DFT results

Ca2IrCuN in P4/mmm, neutral N vacancy, 30-atom cell, from the pure elements by r²SCAN+SOC (remark: doubtful: it includes the strain energy of another functional's geometry) -> energy of formation 3.10 eV
TaWSSe3 in P-3m1, I substituting for Se (site 2 of 3), 1 in 18 by r²SCAN+D3(BJ) -> unit cell dimension a 3.344 angstrom, c 25.86 angstrom, avg. dopant–NN distance (3 neighbors) 2.804 angstrom, atomic volume change ΔΩ/Ω0 1.003 %
BaZnAlSi2 in I-4m2 by HSE06 -> calculated E_gap 0.00 eV
YCoAl2, (001)-oriented slab, thickness of about 14 Å, with substitution of the outermost Al by Ge by PBEsol -> mean nearest-neighbour distance 2.475 angstrom, out-of-plane distance between the outermost atoms 12.62 angstrom, distance from a substituent to the closest unsubstituted atom of the slab 2.341 angstrom
PdCu2In in P4/mmm, neutral copper antisite on the palladium site (Cu_Pd), relative to the pure elements, supercell of 32 atoms by HSE06 (remark: doubtful: it includes the strain energy of another functional's geometry) -> energy of formation 1.19 eV
TiRh4Zn2Al in P4/mmm, neutral Ti vacancy, 32-atom cell by HSE06 -> average DOS within approximately ±0.4 eV of the Fermi level 0.291 states/eV per atom
CoAgAl2 in Cmme by EAM (force field) (remark: doubtful: it relaxed to a cell whose proportions differ from the given one's by over 8%) -> average volume per atom 15.4 Å3/atom
Ru2B3 in P6_3/mmc, palladium substituting for ruthenium (Pd_Ru), 1-in-16 replacement by r²SCAN+SOC -> average DOS within approximately ±0.4 eV of the Fermi level 0.216 states/eV per atom
Ti2NbMoC4 in R-3m, (11-20) surface, 4.6-Å-thick slab by HISS -> calculated E_gap 0.00 eV
CoPt2 in I4/mmm, (100) surface, 5.4 Å film by r²SCAN+rVV10 -> electron work function 5.24 eV
Ca2In8Ga in Cmmm, germanium substituting for indium (Ge_In) (site 3 of 3), 1-in-24 replacement by HSE06 -> average DOS within approximately ±0.4 eV of the Fermi level 0.392 states/eV per atom
Mo8Ru in I4/mmm, (110) surface, 19.8 Å film by r²SCAN+SOC -> average DOS within approximately ±0.2 eV of the Fermi level 0.933 states/eV per atom
TaCo3 in I4/mmm, (1 0 0) surface, 3.6-Å-thick slab by PBEsol -> mean nearest-neighbour distance 2.344 angstrom, extent of the slab's atomic coordinates along the surface normal 2.170 angstrom, shortest interatomic distance 2.290 angstrom
Zn2SnSe4 in I-4, vanadium substituting for tin, 1-in-5 replacement by r²SCAN -> net μ_spin per cell 1 Bohr magnetons, maximum atom-resolved spin moment 1.124 Bohr magnetons
HfTi2V2N5 in I4/mmm by r²SCAN -> unit cell dimension a 3.008 angstrom, c 21.43 angstrom
Mg5AgZn2 in I4/mcm, cadmium substituting for zinc (Cd_Zn), doped with 12.5% cadmium by WC -> average DOS within approximately ±0.4 eV of the Fermi level 0.323 states/eV per atom
BaFeRhAs2 in I-4m2, (1 0 0) surface, 4.0-Å-thick slab by WC -> magnetization M 0.48 μB per atom
Rb2K2RhO4 in C2/m by r²SCAN -> unit cell dimension a 9.073 angstrom, unit-cell parameter b 6.381 angstrom, c 6.382 angstrom
MgRuGa, (100)-oriented slab, roughly 10 angstroms thick, using the ordered phase's crystallographic axes by PBEsol -> unit cell dimension a 3.204 angstrom, unit-cell parameter b 13.10 angstrom, mean nearest-neighbour distance 2.578 angstrom, out-of-plane distance between the outermost atoms 8.699 angstrom
Au6In2Sn in C2/m, neutral indium vacancy defect (Vac_In), 27 atoms/cell by PBEsol -> average DOS within approximately ±0.4 eV of the Fermi level 0.323 states/eV per atom
ScSe in P63/mmc, neutral Se vacancy (site 1 of 2), 32-atom cell by r²SCAN -> average DOS within approximately ±0.4 eV of the Fermi level 0.556 states/eV per atom
Co2AuSn in Pmmm, +1% biaxial strain in the (100) plane, {110} in the parent tetragonal cell by AM05 -> average DOS within approximately ±0.4 eV of the Fermi level 1.109 states/eV per atom, spin polarisation of the electronic states near the Fermi level -48.17 %, maximum atom-resolved spin moment 0.659 Bohr magnetons
beta-molybdenum diboride in R-3m, nickel substituting for molybdenum (Ni_Mo), 1-in-8 replacement by HSE06 -> substitution energy 2.31 eV
Ba2TeH2 in I4/mmm by PET-OMAD-S (machine-learned potential) -> E_form -1.04 eV/atom